| compound | space group | case | functional | remark | result |
|---|---|---|---|---|---|
| BiSbSeTe2 | C2/m, No. 12 | 2D sheet, 2 layers | HSE06@PBE | - | computed minimum direct band gap 0.760 eV |
| GaN3Sc2 | I4/mmm, No. 139 | (001) surface plane, 6.6 Å film | BLYP | doubtful: it includes the strain energy of another functional's geometry | γ_surf 0.6 J m-2 |
| AlAs2Ga | P1, No. 1 | S-for-As substitution (SAs) (site 4 of 4), 1 in 16 | r2SCAN meta-GGA | - | ΔE_sub 0.5 eV |
| InLuNiZn | F-43m, No. 216 | Cu-for-Zn substitution (CuZn), 1 in 8 | PET-OMAD-S (machine-learned potential) | - | ΔE_sub -0.1 eV |
| rock-salt FNa | - | (001) surface plane, 11.7 Å film | DFT (PBEsol) | - | γ_surf 0.3 J m-2 |
| LaYH2O4 | Pm | neutral H interstitial, 32-atom cell | HSE06@PBE | - | computed max. energy gap near EF 3.023 eV; computed E_LUMO − E_HOMO 2.415 eV; total spin magnetic moment of the cell 1 μ_B; largest local spin magnetic moment μ_spin 0.181 μ_B |
| As3Ga4InSb2 | Cm, No. 8 | (010) surface plane, 6.3 Å film | DFT (PBEsol) | - | average nearest-neighbor distance 2.515 Å; height difference between the highest and lowest nuclei in the film 4.909 Å; shortest interatomic distance 2.443 Å |
| Nb2C | Pnma | neutral Nb interstitial, 24-atom cell | DFT (PBEsol) | - | DOS within ~0.4 eV of EF 0.479 states/eV per atom |
| Ga3P2As | P3m1 | (11-20) surface, 3.9 Å film | HSE06@PBE | - | ionization potential (IP) 5.9 eV |
| Pt4Ru | I4/mmm, No. 139 | (110) surface plane, 7.8 Å film | DFT (PBE) | - | average nearest-neighbor distance 2.661 Å; height difference between the highest and lowest nuclei in the film 5.804 Å; shortest interatomic distance 2.570 Å |
| MoNiSi | F-43m, No. 216 | (110) surface plane, 9.9 Å film | DFT (PBE) | - | electron work function 4.8 eV |
| Bi2AlFeO6 | R3 | Sc substituting for Fe, 1 in 4 | DFT (PBEsol) | not the ground state | computed max. energy gap near EF 0.824 eV; computed E_LUMO − E_HOMO 0.824 eV |